First-principles data

compound & space group & system & functional & remark & result \\
\hline
PbSiS4 & I-4 & on the lattice of GeSiS4 & HSE06 hybrid DFT & - & calculated smallest direct gap 2.020 eV \\
Au1 Hf1 Zn2 & F-43m, no. 216 & - & TM & - & formation energy -0.27 eV per atom \\
Mo1 N2 Zn1 & P6_3/mmc, no. 194 & -1.5% biaxial strain in the (10-10) plane & r2SCAN meta-GGA & - & calculated smallest direct gap 1.799 eV \\
ordered Mg0.5Zn0.5BeS2 & P-42m, no. 111 & +2% biaxial strain in the (001) plane & SOGGA & - & lowest optical phonon at the zone centre (negative if imaginary) 109.4 cm⁻¹ \\
B1 Cl1 & P4_2/nmc, no. 137 & at 0.5 GPa & DFT-LDA & - & lowest optical phonon at the zone centre (negative if imaginary) -35.73 cm⁻¹ \\
Hf1 Nb1 Pd1 Ti1 & P4mm, no. 99 & - & SevenNet-0 (machine-learned potential) & doubtful: it relaxed to a cell whose proportions differ from the given one's by over 8% & volume 17.9 Å³ per atom \\
Bi1 In4 Sb3 & P-43m, no. 215 & +2.4% uniaxial strain along [001] & MACE-MPA-0 (machine-learned potential) & without LO-TO splitting & highest zone-center phonon frequency 168 cm⁻¹ \\
Bi2 Eu1 Na3 S6 & C2/m, no. 12 & - & HSE06 hybrid DFT & - & volume 23.8 Å³ per atom \\